{"compound": "BuOH adsorbed on TiN(111), with a full layer of NH in the places of the next N", "system": "coverage 1.08 per nm², intact", "method": "rev-vdW-DF2", "remark": "not checked against measurements; an idealized termination", "adsorption energy (negative if bound) [eV]": -0.54}
{"compound": "Ti(NMe2)4 adsorbed on bare Ru(0001)", "system": "molecularly adsorbed at 0.99 per nm²", "method": "rev-vdW-DF2", "remark": "the same calculation in r2SCAN+rVV10 missed its lab check", "adsorption energy (negative if bound) [eV]": -3.11}
{"compound": "Cu(acac)2 adsorbed on α-cristobalite SiO2(101) with 4.9 single silanols per nm²", "system": "molecularly adsorbed at 0.61 per nm²", "method": "r2SCAN+rVV10", "remark": "this method missed its lab check", "adsorption energy (negative if bound) [eV]": -1.62}
{"compound": "SiF4 adsorbate on the clean (110) face of rutile-structured TiO2", "system": "molecularly adsorbed at 0.87 per nm²", "method": "r2SCAN+rVV10", "remark": "not checked against measurements; depends on the slab's thickness; at best metastable, as a reacted form is lower in r2SCAN+rVV10", "adsorption energy (negative if bound) [eV]": -0.71}
{"compound": "butanal adsorbed on Mo(110), with half a layer of O in threefold hollows (2×1)", "system": "molecularly adsorbed at 0.89 per nm²", "method": "vdW-DF2", "remark": "not checked against measurements", "adsorption energy (negative if bound) [eV]": -0.78}
{"compound": "CF on mono-Cl-terminated Si(100)-(2×1), both dimer atoms carrying one Cl each", "system": "molecularly adsorbed at 0.85 per nm²", "method": "r2SCAN+rVV10", "remark": "not checked against measurements; the gap nearly closes, so it's sensitive to the cell and method; at best metastable, as a reacted form is lower in r2SCAN+rVV10", "adsorption energy (negative if bound) [eV]": -1.02}
{"compound": "MgCp2 adsorbed on bare Pt(111)", "system": "coverage 0.94 per nm², intact", "method": "rev-vdW-DF2", "remark": "the same calculation in r2SCAN+rVV10 missed its lab check; partly dissociated, with a bond stretched by over 18%", "adsorption energy (negative if bound) [eV]": -2.24}
{"compound": "N2(ads) on freestanding ML-MoS2", "system": "molecularly adsorbed at 0.72 per nm²", "method": "r2SCAN+rVV10", "remark": "not checked against measurements", "adsorption energy (negative if bound) [eV]": -0.09}
{"compound": "adsorbed SiH4 on clean NiAl(110)", "system": "molecularly adsorbed at 1.08 per nm²", "method": "RPBE", "remark": "the same calculation in r2SCAN+rVV10 missed its lab check; partly dissociated, with a bond stretched by over 18%", "adsorption energy (negative if bound) [eV]": -0.38}
{"compound": "1,5-cyclooctadiene adsorbed on hydroxylated α-Al2O3(0001), with 15.3 bridging OH per nm²", "system": "molecularly adsorbed at 0.73 per nm²", "method": "rev-vdW-DF2//r2SCAN+rVV10", "remark": "not checked against measurements", "adsorption energy (negative if bound) [eV]": -0.67}
{"compound": "EtCpH* on Rh(211)", "system": "EtCpH: 1-ethylcyclopentadiene", "method": "r2SCAN+rVV10//rev-vdW-DF2", "remark": "the same calculation in rev-vdW-DF2 missed its lab check; the slab's lower magnetic state isn't used", "adsorption energy E_ads (negative = bound) [eV]": -3.35, "formation energy referenced to gas-phase CH4 and H2 [eV]": 4.67}
{"compound": "Al(CH3CH(CH2)CH3)3 adsorbed on Al/Co-terminated CoAl(110) precovered with 3.8 CO per nm²", "system": "1.6 nm² surface supercell", "method": "RPBE//rev-vdW-DF2", "remark": "the same calculation in rev-vdW-DF2 missed its lab check on clean surfaces; an adsorbed state may be short-lived; it may split as it lands", "adsorption energy E_ads (negative = bound) [eV]": 1.52, "adsorption energy penalty vs. the clean surface (positive = weaker binding) [eV]": 1.04}
{"compound": "CF4 adsorbed on bare RuAl(110)", "system": "coverage 1.00 per nm², intact", "method": "r2SCAN+rVV10", "remark": "this method missed its lab check", "adsorption energy (negative if bound) [eV]": -0.23}
{"compound": "H2O adsorbed on Ni-terminated δ-Ni2Si(100) (axes b < a < c)", "method": "rev-vdW-DF2", "remark": "this method missed its lab check", "adsorption energy E_ads (negative = bound) [eV]": -0.66}
{"compound": "atomic N adsorbed on hydroxylated bixbyite Y2O3(111), with 3.1 bridging OH per nm²", "system": "coverage 0.52 per nm²", "method": "RPBE-D3//r2SCAN+rVV10", "remark": "not checked against measurements; a bond of the surface opens", "adsorption energy (negative if bound) [eV]": -1.95, "E_ads (vs. ½ N2) [eV]": 3.10}
{"compound": "atomic N adsorbed on fluorinated wurtzite ZnO(10-10), with 11.9 F per nm²", "system": "coverage of 0.75 × 10¹⁴ cm⁻²", "method": "ωB97M-V//r2SCAN+rVV10", "remark": "not checked against measurements; the surface is metastable, as it has a lower form; a bond of the surface opens", "adsorption energy (negative if bound) [eV]": -1.54, "E_ads (vs. ½ N2) [eV]": 3.47}
{"compound": "BuSH adsorbed on bare C54-TiSi2(001)", "system": "molecularly adsorbed at 0.64 per nm²", "method": "rev-vdW-DF2", "remark": "not checked against measurements; the thin slab distorts; the surface is metastable, as it has a lower form", "adsorption energy (negative if bound) [eV]": -1.39}
{"compound": "octafluorocyclobutane adsorbed on bare CoSi2(111), ending in a Si-Co-Si trilayer", "system": "molecularly adsorbed at 0.91 per nm²", "method": "vdW-DF2", "remark": "not checked against measurements", "adsorption energy (negative if bound) [eV]": -0.31}
{"compound": "CH3CH(CH3)CH3 adsorbed on Al/Rh-terminated RhAl(110)", "method": "r2SCAN+rVV10//rev-vdW-DF2", "remark": "the same calculation in rev-vdW-DF2 missed its lab check", "adsorption energy E_ads (negative = bound) [eV]": -0.58, "formation energy referenced to gas-phase CH4 and H2 [eV]": 1.58}
{"compound": "CH3NH2/HfSi(210) adsorption system (Si-terminated surface, crystal axes chosen so that b < c < a)", "method": "RPBE//rev-vdW-DF2", "remark": "the same calculation in rev-vdW-DF2 missed its lab check", "adsorption energy E_ads (negative = bound) [eV]": -0.91, "ΔE_form with CH4, NH3 and H2 gases as the energy reference [eV]": 0.25}
{"compound": "SiBr3Cl adsorbed on Si-terminated ZrSi2(021) (axes c < a < b)", "method": "r2SCAN+rVV10//rev-vdW-DF2", "remark": "the same calculation in rev-vdW-DF2 missed its lab check", "adsorption energy E_ads (negative = bound) [eV]": -0.49, "formation energy referenced to gas-phase HCl, SiH4, HBr and H2 [eV]": -3.66}
{"compound": "CH3CH2CH3(ads) on hex. MoSi2(10-11) (Si-term.)", "method": "optB88-vdW//rev-vdW-DF2", "remark": "the same calculation in rev-vdW-DF2 missed its lab check", "adsorption energy E_ads (negative = bound) [eV]": -0.41, "formation energy referenced to gas-phase CH4 and H2 [eV]": 0.93}
{"compound": "atomic O adsorbed on fluorinated rutile SnO2(110), with 4.7 terminal F and 4.7 bridging F per nm²", "system": "coverage of 0.78 × 10¹⁴ cm⁻²", "method": "RPBE-D3//r2SCAN+rVV10", "remark": "not checked against measurements; depends on the slab's thickness", "adsorption energy (negative if bound) [eV]": -0.35, "E_ads (vs. ½ O2) [eV]": 2.54}
{"compound": "InMe3 adsorbed on a free monolayer of h-BN", "system": "molecularly adsorbed at 0.74 per nm²", "method": "r2SCAN+rVV10 in VASP", "remark": "not checked against measurements", "adsorption energy (negative if bound) [eV]": -0.61}
{"compound": "SiH2Cl2 on beta-Si3N4 (0001) having 6.0 NH2/nm² plus 6.0 NH/nm²", "system": "molecularly adsorbed at 0.67 per nm²", "method": "CCSD(T)-corrected RPA+rSE//r2SCAN+rVV10", "remark": "not checked against measurements", "adsorption energy (negative if bound) [eV]": -0.49}
{"compound": "adsorbed SiCl4 on clean GaN(10-10)", "system": "molecularly adsorbed at 1.01 per nm²", "method": "RPA+rSE@PBEsol//r2SCAN+rVV10", "remark": "not checked against measurements; at best metastable, as a reacted form is lower in r2SCAN+rVV10", "adsorption energy (negative if bound) [eV]": -0.58}
{"compound": "TiCl4 on the bare Ge(111) (2×2) adatom–rest-atom surface", "system": "molecularly adsorbed at 0.60 per nm²", "method": "r2SCAN+rVV10", "remark": "this method missed its lab check; at best metastable, as a reacted form is lower in r2SCAN+rVV10", "adsorption energy (negative if bound) [eV]": -0.82}
{"compound": "BF3 adsorbed on bare θ-TaN(0001), ending in Ta", "system": "coverage 1.12 per nm², intact", "method": "r2SCAN+rVV10", "remark": "this method missed its lab check; the surface is metastable, as it has a lower form", "adsorption energy (negative if bound) [eV]": -1.58}
{"compound": "Mo(NMe2)4 adsorbed on bare monoclinic WO3(001)", "system": "coverage 0.92 per nm², intact", "method": "rev-vdW-DF2//r2SCAN+rVV10", "remark": "not checked against measurements; the gap nearly closes, so it's sensitive to the cell and method", "adsorption energy (negative if bound) [eV]": -2.90}
{"compound": "SiCl4 adsorbed on GaAs(110), with one OH on each top Ga and one H on each top As", "system": "coverage 0.74 per nm², intact", "method": "RPBE-D3//r2SCAN+rVV10", "remark": "not checked against measurements; the surface is metastable, as it has a lower form; at best metastable, as a reacted form is lower in r2SCAN+rVV10", "adsorption energy (negative if bound) [eV]": -0.34}
{"compound": "SiH3(NMe2) adsorbed on bare β-Ga2O3(010)", "system": "coverage 0.73 per nm², intact", "method": "rev-vdW-DF2//r2SCAN+rVV10", "remark": "not checked against measurements; the surface is metastable, as it has a lower form; at best metastable, as a reacted form is lower in r2SCAN+rVV10", "adsorption energy (negative if bound) [eV]": -2.18}
{"compound": "AlH3 adsorbed on Al-terminated γ-TiAl(110)", "method": "r2SCAN+rVV10//rev-vdW-DF2", "remark": "the same calculation in rev-vdW-DF2 missed its lab check; the slab's lower magnetic state isn't used", "adsorption energy E_ads (negative = bound) [eV]": -2.29, "E_f relative to Al(s) and H2(g) [eV]": -0.74}